With MACE-MPA-0 (machine-learned potential), we obtain for the (11-20) surface of VFeSb [P63/mmc] (8.7 Å film) a γ_surf of 0.60 J m⁻².
With WC, we obtain for a Ni_Pt center (4-fold site) in Sr2Pt3AgSn4 [P-4m2, No. 115] (1-in-12 replacement) (remark: doubtful: it includes the strain energy of another functional's geometry) a substitution energy E_sub of 1.12 eV.
With HISS+SOC, we obtain for the (100) surface of CdHg2S3 [I-4m2] (6.2 Å film) a calculated electronic band gap of 2.29 eV.
With SevenNet-l3i5 (machine-learned potential), we obtain for YNi4Ga2Al [R-3m, No. 166] a minimum optical phonon frequency ω_min at the Γ point (imaginary modes negative) of 81.13 cm-1.
Calculations on Mg2Pd2Ag3Au9 [C2, No. 5] with EAM (force field) yield a volume per atom of 17.0 Å³/atom.
Calculations on Al5PSb3As [Cm, No. 8] with SCAN yield an average electron effective mass of 0.37 m_0.
With AM05, we obtain for a H_O center in reidite (zirconium(IV) silicate) [I4_1/a, No. 88] (1-in-16 replacement) a total magnetization of the cell of 1 μ_B and a largest atomic spin magnetic moment of 0.400 μ_B.
Calculations on Ra2GeO4 [I4/mmm, No. 139] with HSE06 yield a calculated minimum direct band gap of 4.147 eV.
Calculations on a Ru_Rh center in KSrRhH6 [F-43m, No. 216] (1-in-8 replacement) with PBEsol yield a substitution energy E_sub of 2.27 eV.
In experiments on SnO (P4/nmm), a = 3.796 Å (litharge type (B10)). With r²SCAN+rVV10, we obtain for α-tin(II) oxide [P4/nmm, No. 129] a lattice parameter a of 3.799 Å and a c lattice constant of 4.750 Å.
With HSEsol, we obtain for Y4BSeS2 [Cmmm, No. 65] a longitudinal acoustic velocity (polycrystalline average) of 5.988 km s⁻¹, a transverse sound velocity v_t of the polycrystalline aggregate of 3.619 km s⁻¹ and an elastic Debye temperature θ_D of 432.6 K.
Calculations on Au substituting for Pd in Ta3Pd [Pm-3n] (1 in 8) with PBEsol yield an average DOS within approximately ±0.4 eV of the Fermi level of 1.019 states/eV per atom.
Calculations on LaBS3(100) surface [P2_1/m, No. 11] (15.1 Å thick film) with LAK yield a conduction band minimum below the vacuum level of 3.82 eV.
Calculations on a (110)-cut slab of Cs2TlMnCl6 (about 8 Å thick, orientation given in the ordered crystal's axes, with fluorine in place of the outermost chlorine) with PBEsol yield an IP of 5.65 eV.
Calculations on Al2InGaTeSe3 [Pm] with PBE0 (remark: doubtful: it includes the strain energy of another functional's geometry) yield a mixing enthalpy with respect to R3m In3GaTeSe3 and R3m Al3GaTeSe3 of -10.01 meV/atom.
Calculations on MgBe2Se3 [Cc] with HSE06 yield a shortest interatomic distance of 2.220 Å.
With HSE06, we obtain for Fr2ScInCl6(110) surface [Fm-3m, No. 225] (7.7 Å thick film) a mean nearest-neighbour (NN) spacing of 2.742 Å, a z_max − z_min of the slab's atomic positions of 6.585 Å and a shortest interatomic distance of 2.404 Å.
With HSE06, we obtain for a Sn_Hf center (site 1 of 2) in Hf2CSe [R3m, No. 160] (1-in-14 replacement) an average DOS within approximately ±0.4 eV of the Fermi level of 0.173 states/eV per atom.
With HSE06, we obtain for ZrTi2Pt9 [P4/mmm, No. 123] (remark: doubtful: the average over energy may be far from the value at the Fermi level itself, and can even change the other way) an average DOS within approximately ±0.4 eV of the Fermi level of 0.286 states/eV per atom.
Calculations on Zr substituting for Hf (site 1 of 2) in Hf4NbC5 [C2/m] (1 in 12) with r²SCAN yield a lattice parameter a of 5.645 Å, a cell parameter along the b axis of 3.259 Å, a c lattice constant of 13.45 Å, an average distance from the dopant site to its 6 nearest neighbors of 2.330 Å and a relative change in volume per atom of 0.307 %.
Calculations on a neutral V_Zr center in ZrNiInSe3 [Cmcm, No. 63] (36-atom host supercell, chemical potentials taken from the elemental phases) with PBEsol yield a defect formation enthalpy ΔH_f of 4.50 eV.
With HSE06, we obtain for a neutral Nb_Ti center in TiNbAu [P4/nmm, No. 129] (24-atom host supercell, chemical potentials taken from the elemental phases) (remark: doubtful: it includes the strain energy of another functional's geometry) a defect formation enthalpy ΔH_f of 0.42 eV.
With PBEsol, we obtain for HgZn3Te4 [Cm] a transverse sound velocity v_t of the polycrystalline aggregate of 1.809 km s⁻¹ and an elastic Debye temperature θ_D of 195.1 K.
Calculations on a (110)-cut slab of strontium fluorotitanate (ca. 9 Å thick, in the ordered crystal's own setting) with HSE06 yield an IP of 9.54 eV.
With r²SCAN, we obtain for a Bi_S center (4-fold site) in silver thioaluminate [P3m1, No. 156] (Bi doping level: 12.5%) an average distance from the dopant site to its 4 nearest neighbors of 2.774 Å and a relative change in volume per atom of 9.529 %.
Calculations on a Sb_Zr center in ZrTiTe4 [P2/m, No. 10] (1-in-4 replacement) with HSE06 yield an average DOS within approximately ±0.4 eV of the Fermi level of 0.211 states/eV per atom.
With HISS, we obtain for a 2D sheet of Sn3GeSSe7 [Cm, No. 8] (2L) (remark: doubtful) an IP of 6.66 eV.
With HSE06, we obtain for Be2ZnSe3(010) surface [Cc, No. 9] (11.3 Å thick film) a conduction band minimum below the vacuum level of 2.89 eV.
With rMS-RPBEl, we obtain for the (110) surface of Ti2Fe [I4/mmm] (6.3 Å film) an average DOS within approximately ±0.2 eV of the Fermi level of 0.890 states/eV per atom.
Calculations on a neutral v_C center (next to 2 Al, 1 Ti and 3 V) in TiAlV2C4 [P-1, No. 2] (supercell of 32 atoms) with r²SCAN yield an average outward displacement of the defect's nearest neighbors of 0.125 Å and a max. displacement of host atoms of 0.176 Å.
Calculations on a sheet of Cu2STe [P4mm] (3 layers) with LDA (remark: doubtful) yield a workfunction of 6.12 eV.
Calculations on a neutral V_Cs center in CsH6AsC2Se2 [C2/c, No. 15] (supercell of 48 atoms) with r²SCAN yield an average outward displacement of the defect's nearest neighbors of -0.018 Å and a max. displacement of host atoms of 0.212 Å.